[r2SCAN molecular dynamics] fluorinated α-Al2O3(0001), with 15.3 bridging F per nm², recoil ejection of F from the surface, kick 50° from the outward normal at a random open azimuth to the F atom, which has 2 F-Al bonds to the surface and is outermost, 1.37 nm² cell at 0 K, one trajectory after a recoil of 13.18 eV: maximum force opposing ejection of the F atom = 2.58 eV/Å, outward normal displacement of F at peak force = 0.40 Å, polar ejection angle θ as the F clears the surface = 35 degrees, in-plane Ek of the F recoil as it escapes the surface = 0.63 eV, slab kinetic energy as the F atom clears the surface = 1.67 eV, maximum atomic displacement in the slab as the F atom clears the surface = 0.78 Å
[r2SCAN molecular dynamics] initially adsorbate-free Al(100) slab with F added at an areal density of 25.1 nm⁻², recoil ejection of F from the surface, kick along the outward normal to the F atom, which has 2 F-Al bonds to the surface and is outermost, 1.27 nm² cell at 0 K, one trajectory after a recoil of 9.64 eV (remark: the fragment may still share charge with the slab where its flight was stopped): maximum force opposing ejection of the F atom = 4.46 eV/Å, outward normal displacement of F at peak force = 0.71 Å, polar ejection angle θ as the F clears the surface = 0 degrees, in-plane Ek of the F recoil as it escapes the surface = 0.00 eV, slab kinetic energy as the F atom clears the surface = 0.83 eV, maximum atomic displacement in the slab as the F atom clears the surface = 0.44 Å